According to HSE06 (partly with r2SCAN force constants) + T-matrix and Boltzmann transport, Ni replacing C in 4H-silicon carbide (4H structure, k site of the C sublattice, charge state 0, n_def = 1e20 cm⁻³, isotropic average) (remark: the same calculation in r2SCAN missed its lab check; from a small supercell, whose images affect the defect strongly) has a reduction of the lattice thermal conductivity at 300 K of 75 % and an added thermal resistivity at 300 K of 6.2 m K/kW.
At the HSE06 level, Ru on Al's site in wurtzite AlN (P63mc) (net spin 1 μB at charge +2 and 0 μB at charge +1) (remark: such energies were too low in their lab check) shows a vertical emission energy if radiative (electron capture at charge +2) of 4.12 eV, a vertical photoionization energy (electron release from charge +1) of 5.35 eV, a vertical emission energy if radiative (hole capture at charge +1) of 0.24 eV and a vertical photoionization energy (hole release from charge +2) of 1.48 eV.